At the DLPNO-CCSD(T)/CBS//B3LYP-D4 plus ωB97M-V/SMD solvation level, the reaction HBr + Ga(OH)2(PH2)(H2O) → PH3 + GaBr(OH)2(H2O) in aqueous solution (purely implicit solvation in pure water, undissociated molecules at 1 M) (remark: checked against only a few measurements) shows a ΔG at 25 °C of -88.2 kJ/mol.

According to HSE06 on r2SCAN geometries, a Ga atom (bonded to 4 O at 1.84 to 1.88 Å) (the lower in coupling of 2 such) in amorphous oxide of In and Ga in the atomic ratio 1:5 (quenched, defect-free, sample ID 1) (remark: such values missed their lab check; a learned potential made the glass) has a C_Q(⁷¹Ga) of 13.5 MHz.

At the ωB97M-V//r2SCAN+rVV10 level, the reaction [C4H12NSi]H* + Hf(NMe2)4 → [C4H12NSi]Hf(NMe2)3* + HNMe2 (Hf(NMe2)4 = tetrakis(dimethylamido)hafnium) at a full inhibitor layer of bis(dimethylamino)dimethylsilane (bound by SiMe2(NMe2)2 + 2 H* → SiC4H13N* + C2H7N; 2.0 per nm²) on OH-terminated a-WO3 (4.1 OH/nm²) as a model for tungsten native oxide (1.46 nm² supercell) (remark: not checked against measurements; one patch of a glass that a learned potential made; other bonds change too; the reference layer relaxed to a lower form) shows an energy of the adsorbed products relative to the separated reactants of -1.64 eV and a reaction energy from the separated reactants to the separated products of -0.39 eV.

At the r2SCAN+rVV10//rev-vdW-DF2 level, AlHCl(ads) → AlH(ads) + Cl(ads) on the W(110) surface (remark: this method puts whole depositions too far uphill) shows a reaction energy with each species adsorbed separately of 0.03 eV.

According to HSE06-D3//r2SCAN+rVV10, TiBr4 adsorbed on the α-quartz SiO2 (0001) surface (9.7 geminal silanols nm⁻²) (molecular adsorption, coverage 0.70 nm⁻²) (remark: the same calculation in r2SCAN+rVV10 missed its lab check) has an adsorption energy E_ads (negative = exothermic) of -0.73 eV.

At the harmonic transition-state theory on optB88-vdW//rev-vdW-DF2 level, the reaction RuCl* + H* → Ru* + HCl* on Ru/Si-terminated CsCl-type RuSi(110) (remark: the same calculation in rev-vdW-DF2 missed its lab check on barriers) shows a 200 °C forward rate constant per site at unit coverages, log10(k/s⁻¹) of -3.1, a 300 °C forward rate constant per site at unit coverages, log10(k/s⁻¹) of -0.2, a 400 °C forward rate constant per site at unit coverages, log10(k/s⁻¹) of 1.8 and a log10(k_rev/s⁻¹) at 300 °C, per site at unit coverages of 12.9.

According to B2GP-PLYP-D3(BJ)//ωB97X-D3(BJ), the gas-phase dissociative electron attachment e⁻ + ZrCl3(OCH2CF3) → ZrCl2(OCH2CF3) + Cl⁻ (remark: not checked against measurements) has a thermodynamic threshold (T = 0 K) of 1.50 eV.

According to LC-ωPBE-D3(BJ)/SMD//B3LYP-D4, the oxidative attack of aqueous HO2⁻ on the Si–Ge bond of the SiH2(OH)–Ge(SiH3)3 cluster model of SiGe (stepwise oxidation mechanism, 3 additional explicit waters, etchant concentration 1 mol/L) (remark: this method missed its lab check) has a G_rel of the reactant complex (RC) at 25 °C, with the infinitely separated reactants set to zero of -8.0 kJ/mol, a first transition-state free energy referenced to the reactants at infinite separation (silicon–oxygen bond formation, 25 °C) of 27.7 kJ/mol, a G(adduct intermediate) − G(separated reactants) at 25 °C of 3.8 kJ/mol, a free energy of the second transition state (formation of the Ge-O bond, cleavage of the Si-Ge and O-O bonds and hydrogen transfer) with respect to the isolated reactants at 25 °C of 37.2 kJ/mol and a Gibbs free energy change from the separated reactants to the product complex at 25 °C of -433.2 kJ/mol.

According to r²SCAN, a single extra Al atom in B- and P-containing silicate glass (BPSG) with 3 B and 2 P per 14 Si (charge state +2, averaged over the lowest-energy site in each cell) (remark: the glass is a bond-switching model; an electronic state is unsure; charge or spin leaves the guest in some cells) has a Bader charge of Al of 2.60 e and a total spin magnetic moment of 1 Bohr magnetons.

At the r2SCAN+rVV10 level, Ga-substituted Al0.75Sc0.25N in the layered hexagonal phase, kept flat, with Ga at 8.33% cation-site occupancy (εxx = εyy = +1% referred to the wurtzite phase's (0001) plane, one SQS realization, Al32Sc12Ga4N48) shows an average volume per cation of 20.47 Å3, a unit-cell c/a ratio of 1.370 and a mean of the two in-plane normal stresses (positive in tension) of -21.3 GPa.

At the LDA on r2SCAN geometries level, shear displacement of 1/2[11-1] across the (112) slip plane in ruthenium monoaluminide in Pm-3m (remark: not checked against measurements) shows a γus (normal relaxation only) of 1303 mJ/m² and a generalized stacking fault energy (GSFE) at the end of the slip path, relaxed only normal to the fault plane of 1058 mJ/m².

At the GGA-PBEsol level, Co at the Nb position in niobium disilicide in P6222 (remark: it's magnetic in only some functionals) shows a μ_Co of the defect atom (local, > 0 if aligned with the cell moment) of 0.00 Bohr magnetons.

At the HSE06 on r2SCAN+rVV10 geometries level, polar orthorhombic (Pca21) ZrO2 with Ge on 6.25% of the cation sites ((001) film at -2% biaxial strain, one quasi-random Zr30Ge2O64 cell, lowest unconstrained path found for polarization reversal in 32 formula units) shows a calculated band gap (at the transition state) of 5.54 eV.

At the B2GP-PLYP-D3(BJ)//ωB97X-D3(BJ) level, the H-loss channel forming NbH2⁻ in DEA to gaseous NbH3 (remark: not checked against measurements; a structure keeps a stray imaginary mode) shows a thermodynamic threshold (T = 0 K) of 1.80 eV.

According to r2SCAN+rVV10, a T-phase (P42/nmc) Hf0.5Zr0.5O2 (101) film with 6 layers of metal ions and vacuum on both sides (indexed on a 3.6 × 3.6 × 5.2 Å cell, Hf and Zr in alternate planes, bare, doped with 2 Y for Hf and 1 O vacancy per 45 Å² cell, dopants in the outermost cation layer) (remark: this method missed its lab check; the doped film is only metastable; the doped film is only metastable with the dopants in the middle) has a segregation energy ΔE_seg (zero for Y at the film centre, negative = more stable) of -0.675 eV per Y.

According to r²SCAN, the polar Pca2₁ phase of Hf0.5Zr0.5O2 with 3.12 cat.% Gd and 3.12 cat.% Ta (fully relaxed, one Hf15Zr15GdTaO64 special quasirandom structure (SQS), single-domain, x_1 along the long axis and x_3 along P, with P referenced to fluorite) (remark: not checked against measurements) has an elastic stiffness coefficient c11 (Voigt notation) of 355 GPa, an elastic stiffness coefficient c22 (Voigt notation) of 397 GPa, an elastic stiffness coefficient c33 (Voigt notation) of 386 GPa, an elastic stiffness coefficient c23 (Voigt notation) of 128 GPa, an elastic stiffness coefficient c13 (Voigt notation) of 103 GPa and an elastic stiffness coefficient c12 (Voigt notation) of 137 GPa.

According to ωB97M-V/SMD//B3LYP-D4, the fourth transition state in the aqueous cleavage of the Si-N bond of Si(CH3)(NH2)2-NHSiH3 (a cluster model of SiCN) by HF (3 further explicit waters, etchant at 1 mol/L, associative path; at this point: Si-F forms) has a Wiberg bond index of the Si–N bond to the leaving group of 0.71, a partial charge on the central Si from IAO population analysis of 1.67 e, a leaving-nitrogen IAO charge of -1.19 e and a Wiberg bond index (WBI) for the incipient Si–F bond of 0.16.

According to r2SCAN with HSE06 band edges + a polaron self-interaction correction, Ba at the Ga position in β-gallium sesquioxide in C2/m (Wyckoff 4i, first shell of 4 O, mean neighbour distance 1.85 Å, at the chemical-potential limit most favourable to the defect (Ba: -5.81 eV, Ga: -3.57 eV, zero = pure element)) (remark: not converged with the cell's size; not checked against measurements) has a charge-state 0 formation energy (EF at the VB maximum) of 5.78 eV.

According to DFT-LDA, wurtzite AlN with Mg on 16.7% of the cation sites and Si on 16.7% of the cation sites (stress-free, one quasi-random Al32Mg8Si8N48 cell, lowest unconstrained path found for polarization reversal in 48 formula units) (remark: not checked against measurements) has a polarization reversal barrier of 83.4 meV per formula unit.

According to LAK + Landauer transport, the fcc Ag Σ9[1-10](111)/(-1-15) ATGB (remark: the same calculation in r2SCAN missed its lab check) has a specific resistance (resistance × area) of 0.113 fΩ m², an average probability of electron reflection of 8.98 % and a Landauer conductance per unit area of 0.7910 ×10¹⁵ S/m².

At the HSE06 on r2SCAN+rVV10 geometries level, the P21/c monoclinic phase of ZrO2 with Ca dopants on 3.12% of cation sites and Mo co-dopants on 3.12% (fully relaxed, single Zr30CaMoO64 SQS) (remark: not checked against measurements) shows an E − E_Pca2_1 of -53.6 meV per formula unit.

At the transition-state theory on rev-vdW-DF2//r2SCAN+rVV10 level, the reaction Mo(CO)6 → Mo(CO)5* + CO at a full inhibitor layer of CF3COOH (bound by CF3COOH + NH2* → C2O2F3* + NH3; 3.4 per nm²) on amorphous Si3N4, surface groups: 4.3 NH2/nm² + 4.3 NH/nm² (1.16 nm² surface unit cell, gas-phase pressure of 10 Pa) (remark: not checked against measurements; from a constrained structure, not a true saddle; its edge-sharing tetrahedra may be unusually reactive; one patch of a glass that a learned potential made; the slab has a lower form; with estimated vibrations) shows a log10 of the rate constant from the adsorbed state in s⁻¹ at 250 °C of -6.8.

According to r2SCAN+rVV10, the reaction O-H* + HfCp2Me2 → O-Hf(C5H5)Me2* + CpH (HfCp2Me2 = bis(cyclopentadienyl)dimethylhafnium) at a full inhibitor layer of (dimethylamino)trimethylsilane (bound by SiMe3(NMe2) + H* → SiC3H9* + C2H7N; 2.5 per nm²), less one molecule per cell, on amorphous HfO2 with 6.7 OH per nm² (1.19 nm² cell) (remark: not checked against measurements; one patch of a glass that a learned potential made) has an energy of the adsorbed products relative to the separated reactants of -1.09 eV and a reaction energy from the separated reactants to the separated products of -0.68 eV.

At the r²SCAN level, rock-salt argentous fluoride (after r2SCAN structural relaxation) (remark: its Fermi surface is small, so slight doping could change this greatly; it has a gap, or nearly one, in some functional, so may be no metal; the lattice has imaginary phonons at 295 K in one or more functionals) shows a product of bulk resistivity and electron mean free path, ρ₀λ, for constant mean free path of 516 ×10⁻¹⁶ Ω m².

According to r2SCAN+rVV10, one NH3 molecule in fluorosilicate glass (SiOF) with 7 atomic percent fluorine (model composition Si36F8O68) (min.-energy site, 1 cell, d(center–nearest atom) = 2.32 Å in pristine glass, min. contact d(H···F) = 2.00 Å) (remark: not checked against measurements; the glass is a bond-switching model) has a ΔE_sol (free gas → dissolved state, negative if exothermic) of -0.61 eV and a zero-point vibrational energy (ZPVE) correction to the solution energy of 0.17 eV.

According to RPBE, diffusion of Ge along the boundary of a Σ7 (321)[-111] symmetric tilt bicrystal of fcc Au (remark: the same calculation in r2SCAN missed its lab check; may depend on the cell's width) has a change in diffusion activation energy from bulk to boundary (direction of lowest activation energy) of 0.00 eV and a ΔQ + E_seg for the direction of lowest activation energy, with ΔQ = Qgb − Q_bulk of -0.43 eV.

According to binary-encounter-Bethe (BEB) theory on Hartree-Fock orbitals with an ωB97M-V threshold, gaseous Cu(NEtMe) (name: (ethylmethylamido)copper) (remark: not checked against measurements; Hartree-Fock's electronic state may differ from DFT's) has a total electron-impact ionization cross section at 8 eV of 0.263 Å², a total electron-impact ionization cross section at 10 eV of 0.745 Å², a total electron-impact ionization cross section at 12 eV of 1.30 Å², a total electron-impact ionization cross section at 15 eV of 2.48 Å², a total electron-impact ionization cross section at 20 eV of 5.10 Å² and a total electron-impact ionization cross section at 30 eV of 9.03 Å².

According to PBE0-D3(BJ)/SMD//B3LYP-D4 with 12 explicit outer waters, the aqueous equilibrium [Hf(HO2)(OH)3(H2O)2] + H2O2 ⇌ [Hf(HO2)2(OH)2(H2O)2] + H2O (ligand, in any protonation state: peroxide) (remark: not checked against measurements, and ωB97M-V/SMD's mean absolute error on binding constants is 1.8 log units) has a log_10 K (25 °C) of 0.3.

At the r²SCAN level, diffusion of Au along the fcc Cu Σ5 (310)[001] symmetric tilt GB (remark: this method missed its lab check) shows a Q along [001] (formation + migration) of 1.45 eV, a Q along [1-30] (formation + migration) of 1.61 eV, a change in diffusion activation energy from bulk to boundary (direction of lowest activation energy) of -0.34 eV and a ΔQ + E_seg for the direction of lowest activation energy, with ΔQ = Qgb − Q_bulk of -1.02 eV.

At the ωB97X-D3(BJ) level, gaseous TiClBr⁻ (quartet, anion of: bromochlorotitanium) (remark: a ground state's spin is unsure; the ion may have a lower form) shows a Ti Hirshfeld charge of -0.11 e, a Cl Hirshfeld charge of -0.44 e, a Br Hirshfeld charge of -0.45 e, a Hirshfeld spin density on Ti of 2.87, a Hirshfeld spin density on Cl of 0.06 and a Hirshfeld spin density on Br of 0.07.

At the r2SCAN+rVV10//rev-vdW-DF2 level, the reaction Rh(cyclo[CH2CH2CHCHCH2CHCHCH])(EtCp)* → Rh(EtCp)* + cyclo[CH2CH2CHCHCH2CHCHCH]* on Rh(111) (remark: this method puts whole depositions too far uphill; the slab's lower magnetic state isn't used) shows a reaction energy with each species adsorbed separately of -0.23 eV.

According to LAK on r2SCAN geometries, an O atom (bonded to 2 In and 1 Ga at 1.84 to 2.08 Å) in low-density amorphous structure of InGaZnO4 at 4.75 grams per cubic centimetre (quenched, defect-free, sample ID 2) (remark: such values missed their lab check; a learned potential made the glass) has a ¹⁷O QCC (C_Q) of 4.24 MHz.